Computed values

dielectric-dependent r²SCAN hybrid on r²SCAN geometries gives B on Si's site at the C core of the 30° Shockley partial in SiC in F-43m (Burgers vector 1/6⟨112⟩, line along ⟨110⟩, glide plane (111), core structure: glide set, with its core atoms paired along the line, one defect per 12.3 Å of line) (remark: the same calculation in r2SCAN missed its lab check in Si) a segregation energy to the dislocation for charge state -1, sign chosen so that positive means attraction of 0.36 eV.
HSE06 on r²SCAN geometries predicts that oxygen interstitial at the Ga-core Lomer edge dislocation in GaAs in F-43m (Burgers vector 1/2⟨110⟩, line along ⟨110⟩, glide plane (001), core structure: 5/7 ring, one defect per 16.0 Å of line) (remark: the same calculation in r2SCAN missed its lab check in Si; may be much too strong, as the cell's other dislocations add to the shear; the crystal between the cell's cores is strongly sheared) has a segregation energy to the dislocation with EF at VBM + 0.28 eV, sign chosen so that positive means attraction of 1.59 eV and a segregation energy to the dislocation with EF at VBM + 0.69 eV, sign chosen so that positive means attraction of 1.59 eV.
HSE06 on r²SCAN geometries predicts that Si_As substitutional defect at a 30° Shockley partial with As core in AlAs in F-43m (Burgers vector 1/6⟨112⟩, line along ⟨110⟩, glide plane (111), core structure: glide set, with its core atoms paired along the line, one defect per 16.1 Å of line) (remark: the same calculation in r2SCAN missed its lab check in Si; includes the potential of a charged line, which depends on the cell) has a segregation energy to the dislocation with EF at VBM + 0.68 eV, sign chosen so that positive means attraction of 0.89 eV and a segregation energy to the dislocation with EF at VBM + 1.34 eV, sign chosen so that positive means attraction of 0.89 eV.
r2SCAN gives interstitial He at the perfect screw dislocation in Ge in Fd-3m (Burgers vector 1/2⟨110⟩, line along ⟨110⟩, core structure: glide set, reconstructed with a double period, one defect per 16.1 Å of line) (remark: this method missed its lab check in Si; the clean core has a lower form, which was corrected for) a segregation energy to the dislocation with EF at VBM + 0.05 eV, sign chosen so that positive means attraction of 0.52 eV and a segregation energy to the dislocation with EF at VBM + 0.15 eV, sign chosen so that positive means attraction of 0.52 eV.
HSE06 on r²SCAN geometries gives interstitial Ga at the 90° Shockley partial in Si in Fd-3m (Burgers vector 1/6⟨112⟩, line along ⟨110⟩, glide plane (111), core structure: glide set, with the double-period reconstruction, one defect per 15.4 Å of line) (remark: the same calculation in r2SCAN missed its lab check) a segregation energy to the dislocation with EF at VBM + 0.09 eV, sign chosen so that positive means attraction of 1.36 eV and a segregation energy to the dislocation with EF at VBM + 0.97 eV, sign chosen so that positive means attraction of 1.36 eV.
HSE06 on r²SCAN geometries predicts that Be_In at the In core of the Lomer edge dislocation in InP in F-43m (Burgers vector 1/2⟨110⟩, line along ⟨110⟩, glide plane (001), core structure: 5/7 ring, one defect per 16.7 Å of line) (remark: the same calculation in r2SCAN missed its lab check in Si; includes the potential of a charged line, which depends on the cell; the crystal between the cell's cores is strongly sheared) has a defect–dislocation binding energy at midgap EF, q = +1 at the core and q = -1 in the bulk, positive for attraction of 0.89 eV and a segregation energy to the dislocation for charge state -1, sign chosen so that positive means attraction of 0.13 eV.
HSE06 on r²SCAN geometries predicts that Cu on Ga's site at the perfect basal screw dislocation in GaN in P63mc (Burgers vector 1/3⟨11-20⟩, line along ⟨11-20⟩, core structure: shuffle set, in the middle of a six-membered ring, one defect per 12.7 Å of line) (remark: the same calculation in r2SCAN missed its lab check in Si) has a segregation energy to the dislocation for charge state -1, sign chosen so that positive means attraction of 1.20 eV and a segregation energy to the dislocation for charge state 0, sign chosen so that positive means attraction of 1.18 eV.
HSE06 on r²SCAN geometries gives Cu_Ga substitutional defect at a 30° Shockley partial with Ga core in GaSb in F-43m (Burgers vector 1/6⟨112⟩, line along ⟨110⟩, glide plane (111), core structure: glide set, with its core atoms paired along the line, one defect per 17.3 Å of line) (remark: the same calculation in r2SCAN missed its lab check in Si; an electronic state is unsure) a defect–dislocation binding energy at midgap EF, q = 0 at the core and q = -2 in the bulk, positive for attraction of 0.26 eV, a segregation energy to the dislocation for charge state 0, sign chosen so that positive means attraction of 0.79 eV, a segregation energy to the dislocation for charge state -1, sign chosen so that positive means attraction of 0.22 eV and a segregation energy to the dislocation for charge state -2, sign chosen so that positive means attraction of -0.03 eV.